Crystal & Space group & Theory & Remark & Heat of formation [eV/atom] \\
\hline
SnSi₂N₄ & Pm & optB86b-vdW & doubtful: it includes the strain energy of another functional's geometry & -0.60 \\
Co₃Cl₅Br & Cm & DFT-PBEsol & doubtful: it includes the strain energy of another functional's geometry & -0.55 \\
Ba₂GeSe₂Te₂ & P2₁/m & DFT-PBEsol & - & -1.23 \\
SnGeO₄ & C2 & DFT-PBEsol & - & -1.47 \\